DD-r2SCAN gives the Ni(i)–Sn(Si) complex in diamond cubic Si (M_tot = 1 μ_B at q = +1, M_tot = 0 μ_B at q = 0) (remark: the pair isn't bound at some charges; such barriers missed their lab check, and real ones can be far lower) an activation barrier for capture of a hole at charge 0, Marcus model of 0.00 eV.